DFT results

formula & space group & case & method & density of states within about 0.4 eV of the Fermi level [states/eV per atom] & energy relative to the unstrained cell [meV/atom] & mean in-plane stress, positive in tension [GPa] \\
\hline
Ta2Sn3Te10 & #164 & under biaxial strain of +3% in the (0001) plane, other dimensions fixed & rev-vdW-DF2 & 0.653 & 12.97 & 2.188 \\